{"formula": "wurtzite-structure GaN containing 6.25 at.% magnesium and 2.08 at.% molybdenum relative to total cations", "case": "stress-free, one quasi-random Ga44Mg3MoN48 cell", "xc": "DFT-HSE06", "remark": "the same calculation in r2SCAN+rVV10 missed its lab check", "electronic dielectric constant in the basal plane": 5.20, "ε∞ parallel to c": 5.37}
{"formula": "monoclinic gallium(III) oxide", "case": "V_O–V_Ga center, charge 0, spin 1/2, on the Ga site with 4 O at a mean 1.84 Å and the O site with 3 Ga at a mean 1.91 Å, about Cs symmetry, nucleus: O with 4 Ga at 1.89 to 2.14 Å, 2.71 Å from the atom with the most spin, mean of 2 alike", "xc": "r2SCAN on HSE06 geometries", "¹⁷O quadrupole coupling constant [MHz]": -2.03, "net unpaired spin inside the atomic Voronoi polyhedron [electrons]": 0.027}
{"formula": "cyclic CCHCHCHCHCH adsorbed on the Mo(111) surface", "xc": "RPBE//rev-vdW-DF2", "remark": "the same calculation in rev-vdW-DF2 missed its lab check", "ΔE_form (ref. CH4(g) and H2(g)) [eV]": 7.22}
{"formula": "a-InGaZnO (In:Ga:Zn = 5:1:3)", "case": "O atom (bonded to 2 In and 2 Zn; 3.25 Å from the defect) at interstitial H (charge -1; as H on metal; nearest metals In at 1.9 Å, In at 2.1 Å, Ga at 2.2 Å, Zn at 3.0 Å and Zn at 3.1 Å)", "xc": "DFT-r2SCAN", "remark": "such values missed their lab check; a learned potential made the glass; usually not the lowest form at this charge", "oxygen-17 quadrupolar coupling C_Q [MHz]": -3.84, "quadrupolar asymmetry": 0.60}